crystal & space group & case & method & ΔE$_{mix}$ [meV per atom] & ΔH$_{mix}$/[x(1 − x)] [eV per shared site] & density ρ [g/cc] & excess volume over the linear Vegard interpolation between end members [%] \\
\hline
In0.75Sc1.25O3 & Ia-3 & random alloy & DFT (r2SCAN) & 24.4 & 0.260 & 5.11 & 0.3 \\